Simulation summary

Task: estimate the SCAN result for Ag4SiGeSe2S4 [#8] (remark: doubtful: it includes the strain energy of another functional's geometry).
Answer: mixing energy relative to Ag4SiGeSe6 and Ag4SiGeS6 in the Cm structure -16.86 meV/atom

Q: What does DFT-LDA give for Ag4SiGeSe5S [#8] (remark: doubtful: it includes the strain energy of another functional's geometry)?
A: The mixing energy relative to Ag4SiGeSe6 and Ag4SiGeS6 in the Cm structure is 10.04 meV/atom.